Calculated properties

A Zn atom (bonded to 5 O; to 4 O without the defect; 2.05 Å from the defect) at an O vacancy holding one H (charge +1; as H on metal; the missing O was bonded to 2 In and 2 Zn; nearest metals Zn at 2.0 Å, In at 2.1 Å, In at 2.1 Å, Ga at 3.7 Å and Ga at 3.7 Å) in amorphous In-Ga-Zn-O (In:Ga:Zn = 5:1:6) was studied in LAK on r²SCAN geometries (remark: such values missed their lab check; a learned potential made the glass; includes a lasting rearrangement of the glass), where its quadrupole coupling C_Q of ⁶⁷Zn equals -27.3 MHz.

A Zn atom (bonded to 4 O; 3.16 Å from the defect) at an O vacancy (charge +2; the missing O was bonded to 2 In and 2 Zn; nearest metals Zn at 2.3 Å, Zn at 2.3 Å, In at 2.7 Å, In at 3.0 Å and Zn at 3.0 Å) in indium zinc oxide (amorphous, 1 In per 2 Zn) was studied in r2SCAN (remark: such values missed their lab check; a learned potential made the glass), where its quadrupole coupling C_Q of ⁶⁷Zn equals 20.7 MHz and its field-gradient asymmetry η equals 0.57.

A Zn atom (bonded to 4 O at 1.88 to 2.12 Å) in gallium zinc oxide (amorphous, 1 Ga per 2 Zn) (quenched structure 3, no defects) was studied in HSE06 on r²SCAN geometries (remark: such values missed their lab check; a learned potential made the glass), where its quadrupole coupling C_Q of ⁶⁷Zn equals 30.1 MHz.

A Zn atom (neighbours O at 1.91, 1.94 and 1.96 Å; H at 1.67 Å; nearest metal Zn at 2.76 Å; 1.67 Å from the defect) at interstitial H (charge -1; as H on metal; nearest metals Zn at 1.7 Å, Zn at 1.7 Å, Zn at 1.9 Å, Zn at 3.1 Å and Zn at 3.2 Å) in amorphous In-Zn oxide (In:Zn = 1:5) was studied in LAK on r²SCAN geometries (remark: such values missed their lab check; a learned potential made the glass; usually not the lowest form at this charge; the sign means little, as η is near 1), where its quadrupole coupling C_Q of ⁶⁷Zn equals 12.5 MHz and its field-gradient asymmetry η equals 0.95.

A Zn atom (bonded to 4 O; 3.47 Å from the defect) (the higher in coupling of 2 such) at an O vacancy holding one H (charge -1; as H on metal; the missing O was bonded to 1 Ga and 3 Zn; nearest metals Zn at 1.5 Å, Ga at 1.7 Å, Zn at 2.0 Å, Zn at 2.3 Å and Ga at 3.5 Å) in amorphous In-Ga-Zn-O (In:Ga:Zn = 1:3:6) was studied in r2SCAN (remark: such values missed their lab check; a learned potential made the glass; metals trap two of the electrons, and in HSE06 such forms are almost never as stable as charge +1), where its quadrupole coupling C_Q of ⁶⁷Zn equals 27.8 MHz and its field-gradient asymmetry η equals 0.65.

Within r2SCAN, a Zn atom (bonded to 4 O at 1.93 to 2.16 Å) in amorphous In-Ga-Zn-O (In:Ga:Zn = 2:1:3) (quenched structure 4, no defects) (remark: such values missed their lab check; a learned potential made the glass) is found to have a quadrupole coupling C_Q of ⁶⁷Zn of 22.1 MHz and a field-gradient asymmetry η of 0.55.

A Zn atom (bonded to 3 O; to 5 O without the defect; 2.27 Å from the defect) at an O vacancy with one H 4.0 Å away (charge +1; as H on metal; the missing O was bonded to 1 In and 2 Zn; the metals nearest to the vacant site are Zn at 1.8 Å, In at 2.2 Å, Zn at 2.3 Å, In at 2.8 Å and Ga at 3.1 Å) in amorphous InGaZnO4 (cooled at 270 K/ps) was studied in HSE06 on r²SCAN geometries (remark: such values missed their lab check; a learned potential made the glass; includes a lasting rearrangement of the glass), where its quadrupole coupling C_Q of ⁶⁷Zn equals 48.8 MHz.

Within HSE06 on r²SCAN geometries, a Zn atom (bonded to 4 O at 1.88 to 2.11 Å) in gallium zinc oxide (amorphous, 1 Ga per 1 Zn) (quenched structure 5, no defects) (remark: such values missed their lab check; a learned potential made the glass) is found to have a quadrupole coupling C_Q of ⁶⁷Zn of 22.6 MHz.

A Zn atom (bonded to 5 O at 1.94 to 2.41 Å) in gallium zinc oxide (amorphous, 1 Ga per 5 Zn) (quenched structure 7, no defects) was studied in HSE06 on r²SCAN geometries (remark: such values missed their lab check; a learned potential made the glass), where its quadrupole coupling C_Q of ⁶⁷Zn equals 29.5 MHz.

Within r2SCAN, a Zn atom (bonded to 5 O; 2.55 Å from the defect) at interstitial H (charge -1; as a hydroxyl; nearest metals Zn at 2.4 Å, Ga at 2.4 Å, Ga at 2.4 Å, Zn at 2.5 Å and Ga at 2.6 Å) in gallium zinc oxide (amorphous, 2 Ga per 1 Zn) (remark: such values missed their lab check; a learned potential made the glass; metals trap two of the electrons; includes a lasting rearrangement of the glass) is found to have a quadrupole coupling C_Q of ⁶⁷Zn of 10.2 MHz and a field-gradient asymmetry η of 0.76.

A Zn atom (with a share of the trapped electrons; neighbours O at 1.90, 1.96 and 2.10 Å; nearest metal In at 2.61 Å; 3.37 Å from the defect) at interstitial H (charge -1; as a hydroxyl; nearest metals Ga at 2.2 Å, Ga at 2.7 Å, Ga at 2.7 Å, Ga at 2.8 Å and In at 3.0 Å) in amorphous In-Ga-Zn-O (In:Ga:Zn = 1:4:1) was studied in r2SCAN (remark: such values missed their lab check; a learned potential made the glass; metals trap two of the electrons, and in HSE06 such forms are almost never as stable as charge +1; includes a lasting rearrangement of the glass), where its quadrupole coupling C_Q of ⁶⁷Zn equals 25.3 MHz and its field-gradient asymmetry η equals 0.18.

A Zn atom (bonded to 4 O; 3.69 Å from the defect) at interstitial H (charge -1; as a hydroxyl; nearest metals Zn at 2.3 Å, Zn at 2.5 Å, Zn at 2.5 Å, Zn at 2.6 Å and Zn at 2.9 Å) in amorphous In-Ga-Zn oxide (In:Ga:Zn = 1:1:4) was studied in HSE06 on r²SCAN geometries (remark: such values missed their lab check; a learned potential made the glass; metals trap two of the electrons, and in HSE06 such forms are almost never as stable as charge +1; includes a lasting rearrangement of the glass), where its quadrupole coupling C_Q of ⁶⁷Zn equals 8.0 MHz.